non-crystalline InGaZnO4, In atom (bonded to 6 O; 3.55 Å from the defect) at interstitial H (charge -1; as H on metal; nearest metals Zn at 1.6 Å, Ga at 1.7 Å, Zn at 3.0 Å, Zn at 3.2 Å and Ga at 3.3 Å) by DFT-r2SCAN (remark: not checked against measurements; a learned potential made the glass; usually not the lowest form at this charge; without the cell's charged background, about 0.2 eV higher per unit of positive charge; with the core hole its sign may differ) => initial-state chemical shift of the In 1s binding energy from its mean in the defect-free film -0.20 eV, In 1s binding energy shift without final-state effects, relative to the same atom in the absence of the defect -0.01 eV